Q: What does r2SCAN+rVV10//rev-vdW-DF2 give for SiHCl2 adsorbed on Si-terminated PtSi(011) (axes b < a < c) precovered with 5.1 F per nm² (1.58 nm² cell) (remark: the same calculation in rev-vdW-DF2 missed its lab check on clean surfaces)?
A: The formation energy taking HCl(g), SiH4(g) and H2(g) as reference states is -2.24 eV and the change in adsorption energy relative to the clean surface (positive = weaker binding) is 0.61 eV.

Task: estimate the ωB97M-V/C-PCM//B3LYP-D4 result for the aqueous cleavage of the Si-N bond of Si(NH2)3-NHSiH3 (a cluster model of silicon nitride) by water (helped by H2SO4) (3 further explicit waters, etchant at 1 mol/L, its parts already together, associative path) (remark: this method missed its lab check; probably overstates the barrier, as another protonated group would leave first; another path, with a much lower barrier, may be taken instead; ωB97M-V's Si-N barriers are far below those from measured etch rates).
Answer: ΔG‡ at 25 °C (maximum rise in G from the reactants or any prior minimum) 36.3 kJ/mol and log10 of the pseudo-first-order Eyring rate constant per bond in s⁻¹ at 25 °C and 1 mol/L preassociated etchant 6.4

Task: estimate the r2SCAN+rVV10 result for W5 cluster on Cu(111) (unreacted with the surface) (remark: this method missed its lab check).
Answer: energy of the heaped or upright form less the flat-lying form -0.59 eV

Task: estimate the r2SCAN+rVV10 result for CHF3 adsorbed on TiN(111), with a full layer of O in the places of the next N, and H on one O in three (coverage 1.08 per nm², intact) (remark: not checked against measurements; an idealized termination).
Answer: ΔE_ads (negative means binding) -0.39 eV

Task: estimate the r2SCAN+SOC + Boltzmann transport with a constant mean free path result for Rh7Lu4Ge6 (Im-3m, No. 229) (r2SCAN structure) (remark: not checked against measurements).
Answer: transverse orbital magnetoresistance Δρ/ρ at Bλ = 100 T nm (averaged over three axes) 2.1 %, transverse orbital magnetoresistance Δρ/ρ at Bλ = 1000 T nm (averaged over three axes) 56 %, longitudinal orbital MR ratio [ρ(B) − ρ(0)]/ρ(0) at Bℓ = 100 T nm, three-axis mean 0.98 % and longitudinal orbital MR ratio [ρ(B) − ρ(0)]/ρ(0) at Bℓ = 1000 T nm, three-axis mean 18 %

Q: What does transition-state theory on r2SCAN+rVV10 give for the reaction Ru(tmm)(CO)3 → Ru(tmm)(CO)2* + CO (Ru(tmm)(CO)3 = tricarbonyl(trimethylenemethane)ruthenium) on (3 NH2 + 1 NH3) per 4 top Al atoms on AlN(0001) (1.00 nm² cell, gas at 10 Pa) (remark: not checked against measurements; the polar slab has an unscreened field)?
A: The k_B T² d ln k_des/dT for the gaseous product at 250 °C is 0.08 eV, the log10(ν_des / s⁻¹) of the gaseous product at 250 °C is 13.6 and the decadic logarithm of the rate constant for release of the gaseous product from the surface in s⁻¹ at 250 °C is 12.8.

Task: estimate the ωB97M-V//ωB97X-D3(BJ) result for the gas-phase dissociation MoF5(SMe)⁻ → MoF4(SMe)⁻ + F (remark: not checked against measurements).
Answer: dissociation energy at 0 K 4.13 eV

Task: estimate the PBE0-D3(BJ)//ωB97X-D3(BJ) result for the gas-phase dissociative ionization e⁻ + CH2C≡CH → CHCCH + H⁺ + 2 e⁻ (parent molecule: propargyl radical) (remark: not checked against measurements).
Answer: thermochemical onset at 0 K 17.59 eV

Q: What does transition-state theory on r2SCAN+rVV10 give for bis(acetylacetonato)dioxomolybdenum adsorbed on a full inhibitor layer of (dimethylamino)trimethylsilane (bound by SiMe3(NMe2) → SiC5H14N* + ½ H2; 2.0 per nm²), less one molecule per cell, on Mo(110) (clean surface) (1.54 nm² cell) (remark: not checked against measurements; with estimated vibrations)?
A: The Arrhenius activation energy of molecular desorption at 250 °C is 5.83 eV, the base-10 logarithm of the Arrhenius A factor for non-dissociative desorption in s⁻¹ at 250 °C is 22.2, the log10 of the molecular desorption rate constant in s⁻¹ at 150 °C is -47.3, the log10 of the molecular desorption rate constant in s⁻¹ at 250 °C is -34.0 and the log10 of the molecular desorption rate constant in s⁻¹ at 350 °C is -25.0.

Q: What does B2GP-PLYP-D3(BJ)//ωB97X-D3(BJ) give for gaseous SnMe3I (name: iodotrimethyltin) (remark: not checked against measurements)?
A: The vertical ionization potential is 8.90 eV, the adiabatic ionization potential is 8.58 eV and the electron affinity (adiabatic) is 0.47 eV.

Q: What does rev-vdW-DF2 give for pseudomorphic Pt on Au(111) (remark: the same calculation in r2SCAN+rVV10 missed its lab check on wetting; the program warned about an electronic state)?
A: The first-layer binding energy per atom with respect to isolated gas-phase atoms (positive if bound) is 5.44 eV.

Task: estimate the ωB97M-V//r2SCAN+rVV10 result for the reaction Ga* + 3 F* + 2 HI(g) → Ga vacancy + GaFI2(g) + 2 HF(g) at a top Ga atom (originally bonded to 5 F) on five-coordinate site of GaF3(01-12) (2.01 nm² cell) (remark: r2SCAN+rVV10 missed its lab check on which materials etch).
Answer: overall reaction energy per atom removed 3.35 eV

Task: estimate the r2SCAN result for Mo substituting for Si at the coincidence interface of tetragonal MoSi2(110) with TiN(001) (most stable site, one antisite atom per 1.06 nm², matched at 6:12 surface cells, rotated by 1.7°, TiN strained by 2.7% and -3.8%) (remark: an idealized interface, with no sites tried inside the TiN).
Answer: distance from the Mo antisite atom to the nearest N atom 2.06 Å, distance from the Mo antisite atom to the nearest Si atom 2.63 Å, shortest Mo-Mo bond length at the antisite atom 2.67 Å, distance from the Mo antisite atom to the nearest Ti atom 2.75 Å, QTAIM charge of the Mo antisite atom 0.45 e and Hirshfeld magnetic moment of the Mo antisite 0.00 μB

Task: estimate the HSE06-D3(BJ)//r2SCAN+rVV10 result for the reaction [C4H6O2]H* + RuO4 → [C4H6O2]ORuO2(OH)* at a full inhibitor layer of butanoic acid (bound by nPrCOOH + NH2* → C4H7O2* + NH3; 4.3 per nm²) on amorphous Si3N4 with 4.3 NH2 and 4.3 NH per nm² (1.16 nm² cell) (remark: not checked against measurements; its edge-sharing tetrahedra may be unusually reactive; its electronic state is in doubt; one patch of a glass that a learned potential made; the slab has a lower form).
Answer: TS energy relative to separated reactants 0.55 eV and activation barrier relative to the adsorbed state 1.09 eV

Q: What does r2SCAN+rVV10 give for a freestanding (10-10)-oriented film of wurtzite GaN (P63mc, 6 cation layers thick) (at -2% biaxial strain, bare) (remark: not checked against measurements)?
A: The interlayer separation Δz between cation planes 1 and 2 (plane 1 at the surface, two-face average) is 2.729 Å, the interlayer separation Δz between cation planes 2 and 3 (plane 1 at the surface, two-face average) is 2.782 Å and the interlayer separation Δz between cation planes 3 and 4 (plane 1 at the surface, two-face average) is 2.787 Å.

Task: estimate the r2SCAN+SOC + Boltzmann transport with a constant mean free path result for NiZrH3 (Cmcm, No. 63) (r2SCAN structure, axes a < c < b) (remark: the same calculation in r2SCAN missed its lab check; a component's sign depends on the scattering that is assumed).
Answer: weak-field ordinary Hall coefficient at 295 K with the magnetic field along the a axis -0.700 ×10⁻¹⁰ m³/C, low-field ordinary Hall constant at 295 K for a field applied along the b direction (positive if hole-like) 1.33 ×10⁻¹⁰ m³/C, low-field ordinary Hall coeff. (295 K, B ∥ c, n-type negative) 1.95 ×10⁻¹⁰ m³/C and direction-averaged ordinary low-field Hall coefficient R_H at 295 K (negative for electrons) 0.859 ×10⁻¹⁰ m³/C